Calculated properties

With r²SCAN+rVV10, we obtain for AgV4S8 [Pm] a plasma frequency ω_p of 0.81 eV, a root-mean-square Fermi velocity of 1.73 ×10⁵ m/s, a bulk resistivity × electron mean free path of 135 ×10⁻¹⁶ Ω m², a ħω_p,min of 0.08 eV, an ω_p,max of 1.37 eV and a ρλ product along the best axis of 48.4 ×10⁻¹⁶ Ω m².
With DFT-r2SCAN, we obtain for CaPt4B [No. 191] a plasma frequency ω_p of 4.49 eV, a root-mean-square Fermi velocity of 5.40 ×10⁵ m/s, a bulk resistivity × electron mean free path of 13.9 ×10⁻¹⁶ Ω m², a ħω_p,min of 3.98 eV, an ω_p,max of 5.37 eV and a ρλ product along the best axis of 10.2 ×10⁻¹⁶ Ω m².
With DFT-r2SCAN, we obtain for BaRh3P2 [No. 12] a plasma frequency ω_p of 2.54 eV, a root-mean-square Fermi velocity of 3.02 ×10⁵ m/s, a bulk resistivity × electron mean free path of 24.8 ×10⁻¹⁶ Ω m², a ħω_p,min of 1.62 eV, an ω_p,max of 2.94 eV and a ρλ product along the best axis of 18.1 ×10⁻¹⁶ Ω m².
Calculations on Rb4AuO [No. 63] with r²SCAN+rVV10 yield a plasma frequency ω_p of 1.62 eV, a root-mean-square Fermi velocity of 4.50 ×10⁵ m/s, a bulk resistivity × electron mean free path of 86.6 ×10⁻¹⁶ Ω m², a ħω_p,min of 0.87 eV, an ω_p,max of 2.13 eV and a ρλ product along the best axis of 50.0 ×10⁻¹⁶ Ω m².
Calculations on LaSc2 [No. 12] with DFT-r2SCAN yield a plasma frequency ω_p of 2.13 eV, a root-mean-square Fermi velocity of 1.98 ×10⁵ m/s, a bulk resistivity × electron mean free path of 23.7 ×10⁻¹⁶ Ω m², a ħω_p,min of 1.68 eV, an ω_p,max of 2.39 eV and a ρλ product along the best axis of 19.8 ×10⁻¹⁶ Ω m².
Calculations on IrNb3S8 [C2/m] with r²SCAN+rVV10 yield a plasma frequency ω_p of 2.55 eV, a root-mean-square Fermi velocity of 4.22 ×10⁵ m/s, a bulk resistivity × electron mean free path of 32.3 ×10⁻¹⁶ Ω m², a ħω_p,min of 1.09 eV, an ω_p,max of 3.06 eV and a ρλ product along the best axis of 22.2 ×10⁻¹⁶ Ω m².
Calculations on La2Pd3Zn4Al [P-4m2] with DFT-r2SCAN yield a plasma frequency ω_p of 4.25 eV, a root-mean-square Fermi velocity of 4.98 ×10⁵ m/s, a bulk resistivity × electron mean free path of 14.7 ×10⁻¹⁶ Ω m², a ħω_p,min of 2.93 eV, an ω_p,max of 4.77 eV and a ρλ product along the best axis of 11.7 ×10⁻¹⁶ Ω m².
Calculations on Y3Ir2In [No. 123] with DFT-r2SCAN yield a plasma frequency ω_p of 4.42 eV, a root-mean-square Fermi velocity of 6.31 ×10⁵ m/s, a bulk resistivity × electron mean free path of 17.2 ×10⁻¹⁶ Ω m², a ħω_p,min of 4.34 eV, an ω_p,max of 4.56 eV and a ρλ product along the best axis of 16.8 ×10⁻¹⁶ Ω m².
Calculations on MgRhSi [No. 62] with DFT-r2SCAN yield a plasma frequency ω_p of 4.39 eV, a root-mean-square Fermi velocity of 5.55 ×10⁵ m/s, a bulk resistivity × electron mean free path of 14.9 ×10⁻¹⁶ Ω m², a ħω_p,min of 3.57 eV, an ω_p,max of 5.47 eV and a ρλ product along the best axis of 10.1 ×10⁻¹⁶ Ω m².
With r²SCAN+rVV10, we obtain for Sr2SbAs2 [P4/mbm] a plasma frequency ω_p of 2.77 eV, a root-mean-square Fermi velocity of 3.71 ×10⁵ m/s, a bulk resistivity × electron mean free path of 28.8 ×10⁻¹⁶ Ω m², a ħω_p,min of 2.30 eV, an ω_p,max of 3.54 eV and a ρλ product along the best axis of 24.8 ×10⁻¹⁶ Ω m².
With r²SCAN+rVV10, we obtain for GaCr2Te4 [No. 227] a plasma frequency ω_p of 2.24 eV, a root-mean-square Fermi velocity of 4.24 ×10⁵ m/s, a bulk resistivity × electron mean free path of 44.6 ×10⁻¹⁶ Ω m² and a transport spin polarization of 19 %.
With DFT-r2SCAN, we obtain for Mn2ZnN [No. 63] a plasma frequency ω_p of 2.81 eV, a root-mean-square Fermi velocity of 3.50 ×10⁵ m/s, a bulk resistivity × electron mean free path of 23.4 ×10⁻¹⁶ Ω m², a ħω_p,min of 2.64 eV, an ω_p,max of 3.10 eV and a ρλ product along the best axis of 21.8 ×10⁻¹⁶ Ω m².
Calculations on MgZr3 [No. 139] with DFT-r2SCAN yield a plasma frequency ω_p of 2.17 eV, a root-mean-square Fermi velocity of 2.38 ×10⁵ m/s, a bulk resistivity × electron mean free path of 27.6 ×10⁻¹⁶ Ω m², a ħω_p,min of 2.08 eV, an ω_p,max of 2.21 eV and a ρλ product along the best axis of 25.9 ×10⁻¹⁶ Ω m².
With DFT-r2SCAN, we obtain for MgNbPd6 [P4/mmm] a plasma frequency ω_p of 3.38 eV, a root-mean-square Fermi velocity of 4.22 ×10⁵ m/s, a bulk resistivity × electron mean free path of 21.5 ×10⁻¹⁶ Ω m², a ħω_p,min of 2.33 eV, an ω_p,max of 3.80 eV and a ρλ product along the best axis of 18.0 ×10⁻¹⁶ Ω m².
Calculations on Y2Ni2Pt5Cu [P4/mbm] with DFT-r2SCAN yield a plasma frequency ω_p of 2.92 eV, a root-mean-square Fermi velocity of 3.23 ×10⁵ m/s, a bulk resistivity × electron mean free path of 20.5 ×10⁻¹⁶ Ω m², a ħω_p,min of 2.74 eV, an ω_p,max of 3.23 eV and a ρλ product along the best axis of 17.1 ×10⁻¹⁶ Ω m².
Calculations on NbVRh2 [No. 123] with DFT-r2SCAN yield a plasma frequency ω_p of 4.62 eV, a root-mean-square Fermi velocity of 4.64 ×10⁵ m/s, a bulk resistivity × electron mean free path of 12.1 ×10⁻¹⁶ Ω m², a ħω_p,min of 3.20 eV, an ω_p,max of 5.19 eV and a ρλ product along the best axis of 9.74 ×10⁻¹⁶ Ω m².
With DFT-r2SCAN, we obtain for Ba3IrIn3 [C2/m] a plasma frequency ω_p of 2.53 eV, a root-mean-square Fermi velocity of 3.82 ×10⁵ m/s, a bulk resistivity × electron mean free path of 31.0 ×10⁻¹⁶ Ω m², a ħω_p,min of 1.45 eV, an ω_p,max of 3.67 eV and a ρλ product along the best axis of 15.5 ×10⁻¹⁶ Ω m².
With DFT-r2SCAN, we obtain for MnPtAuZn [No. 99] a plasma frequency ω_p of 4.25 eV, a root-mean-square Fermi velocity of 6.34 ×10⁵ m/s, a bulk resistivity × electron mean free path of 18.8 ×10⁻¹⁶ Ω m², a ħω_p,min of 3.90 eV, an ω_p,max of 4.42 eV and a ρλ product along the best axis of 17.7 ×10⁻¹⁶ Ω m².
Calculations on TbReB4 [No. 55] with DFT-r2SCAN yield a plasma frequency ω_p of 2.44 eV, a root-mean-square Fermi velocity of 3.05 ×10⁵ m/s, a bulk resistivity × electron mean free path of 27.5 ×10⁻¹⁶ Ω m², a ħω_p,min of 1.85 eV, an ω_p,max of 2.87 eV and a ρλ product along the best axis of 20.6 ×10⁻¹⁶ Ω m².
With DFT-r2SCAN, we obtain for La4Cu3O4S4 [I-42m] a plasma frequency ω_p of 1.57 eV, a root-mean-square Fermi velocity of 2.00 ×10⁵ m/s, a bulk resistivity × electron mean free path of 41.4 ×10⁻¹⁶ Ω m², a ħω_p,min of 0.85 eV, an ω_p,max of 1.83 eV and a ρλ product along the best axis of 31.1 ×10⁻¹⁶ Ω m².
Calculations on MnCuAu5 [No. 123] with DFT-r2SCAN yield a plasma frequency ω_p of 4.68 eV, a root-mean-square Fermi velocity of 8.07 ×10⁵ m/s, a bulk resistivity × electron mean free path of 19.6 ×10⁻¹⁶ Ω m², a ħω_p,min of 3.25 eV, an ω_p,max of 5.25 eV and a ρλ product along the best axis of 15.8 ×10⁻¹⁶ Ω m².
With DFT-r2SCAN, we obtain for Li2AgUSe4 [No. 10] a plasma frequency ω_p of 1.72 eV, a root-mean-square Fermi velocity of 2.46 ×10⁵ m/s, a bulk resistivity × electron mean free path of 44.5 ×10⁻¹⁶ Ω m², a ħω_p,min of 1.16 eV, an ω_p,max of 2.08 eV and a ρλ product along the best axis of 34.6 ×10⁻¹⁶ Ω m².
With DFT-r2SCAN, we obtain for Ru2HfGa [No. 225] a plasma frequency ω_p of 4.59 eV, a root-mean-square Fermi velocity of 3.71 ×10⁵ m/s and a bulk resistivity × electron mean free path of 9.13 ×10⁻¹⁶ Ω m².
Calculations on FeCo6Ni [No. 38] with DFT-r2SCAN yield a plasma frequency ω_p of 6.18 eV, a root-mean-square Fermi velocity of 4.49 ×10⁵ m/s, a bulk resistivity × electron mean free path of 9.01 ×10⁻¹⁶ Ω m², a ħω_p,min of 6.14 eV, an ω_p,max of 6.22 eV and a ρλ product along the best axis of 8.12 ×10⁻¹⁶ Ω m².